Simulation summary

ZrS2 (zirconium(IV) sulfide), isolated sheet, parallel-stacked bilayer with S directly above non-interfacial S by PBE => calculated Eg (direct) 1.641 eV
GeScSbSe4, isolated sheet, double layer, interlayer rotation 180°, Se at the Sb top site by LDA (remark: doubtful: the gap is so narrow that the bands may be crossed or inverted) => calculated Eg (direct) 0.133 eV
PbI2 (lead diiodide), isolated sheet, parallel-stacked bilayer, I on top of Pb by LDA => calculated Eg (direct) 2.341 eV
Cd2AsI, sheet by LDA => calculated Eg (direct) 0.190 eV
ordered In0.5Ga0.5Se, isolated sheet, bilayer, parallel stacking, Se over Se by PBE+D3 => calculated Eg (direct) 1.193 eV
InSe (indium monoselenide), isolated sheet by r²SCAN+D3(BJ) => calculated Eg (direct) 2.123 eV
MgCl2 (magnesium dichloride), isolated sheet, parallel-stacked bilayer, Cl on top of Mg by HSEsol => calculated Eg (direct) 7.228 eV
MoTe2 (molybdenum ditelluride), isolated sheet by HSEsol => calculated Eg (direct) 1.650 eV
SnS2 (tin(IV) sulfide), isolated sheet by HSE06 => calculated Eg (direct) 2.694 eV
InTe, sheet, two layers, turned 180°, Te over Te by PBE+D3(BJ) => calculated Eg (direct) 1.243 eV
MoSeTe, isolated sheet, parallel-stacked bilayer, Te on top of Mo by HSE06@PBE => calculated Eg (direct) 1.326 eV
WSSe, isolated sheet, bilayer, 0° twist, S at the hollow site by LAK => calculated Eg (direct) 1.202 eV
WTe2 (tungsten telluride), isolated sheet, bilayer, one layer rotated by 180°, Te at the hollow site by TPSS => calculated Eg (direct) 1.106 eV
GaSe (gallium(II) selenide), isolated sheet by vdW-DF-cx => calculated Eg (direct) 2.191 eV
PtO2 (platinum(IV) oxide), isolated sheet by HSE06@PBE => calculated Eg (direct) 3.703 eV
AsSbSe2Te, sheet, two layers, turned 180°, Se over As by HSE06@PBE (remark: doubtful) => calculated Eg (direct) 0.884 eV
SnSe2, sheet by HSE06@PBE => calculated Eg (direct) 1.821 eV
MoS2 (molybdenum(IV) sulfide), isolated sheet, bilayer, 0° twist, S at the hollow site by LDA (VWN)+SOC => calculated Eg (direct) 1.617 eV
GaTe (gallium(II) telluride), isolated sheet, bilayer, 180° twist, Te on top of Te by GLLB-SC => calculated Eg (direct) 2.316 eV
SnO2 (stannic oxide), isolated sheet, bilayer, 180° twist, O on top of O by HSEsol => calculated Eg (direct) 4.354 eV
InS (indium monosulfide), isolated sheet, bilayer, one layer rotated by 180°, S at the hollow site by PBE+D3(BJ) => calculated Eg (direct) 1.394 eV
BiSbSe3, isolated sheet, two monolayers stacked with a 180° twist, selenium above deeper-lying selenium by HSE06 => calculated Eg (direct) 0.898 eV
CdI2, sheet by HSE06@PBE => calculated Eg (direct) 3.543 eV
GeSe (germanium monoselenide), isolated sheet, bilayer, parallel stacking, Ge over Ge by PBE => calculated Eg (direct) 1.723 eV
GeC, sheet by HSE06 => calculated Eg (direct) 2.908 eV
BiSbSeTe2, isolated sheet, parallel-stacked bilayer, Te on top of Bi by PBE+D3(BJ) => calculated Eg (direct) 0.523 eV
HfSeTe, isolated sheet, parallel-stacked bilayer, Te on top of Hf by vdW-DF2 => calculated Eg (direct) 0.801 eV
Bi2Te2Se, isolated sheet, bilayer, parallel stacking, Te over Te by HSE06 => calculated Eg (direct) 1.266 eV
Bi2S3 (bismuth trisulfide), isolated sheet, parallel-stacked bilayer with S directly above non-interfacial S by HSE06@PBE => calculated Eg (direct) 1.269 eV
Zn2AsBr, isolated sheet, bilayer, 180° twist, Br on top of Br by PBE+D3 (remark: doubtful: the gap is so narrow that the bands may be crossed or inverted) => calculated Eg (direct) 0.016 eV
GeBiSbTe4, isolated sheet by rev-vdW-DF2 => calculated Eg (direct) 0.590 eV
WO2 (tungsten dioxide), isolated sheet, bilayer, 0° twist, O at the hollow site by rev-vdW-DF2 => calculated Eg (direct) 1.691 eV